Crystal & Space group & Method & Remark & Mixing energy relative to AlN and ScN in the P63mc structure [meV atom⁻¹] \\
\hline
Sc$_{5}$AlN$_{6}$ & P31m & PBEsol & doubtful: the cell and its end members may not have kept one structure & 62.83 \\